Crystal, Space group, Theory, Softest optical mode frequency at q = 0 (negative if unstable) [cm⁻¹]
MnNi3S4, P-43m, GAM, 122.8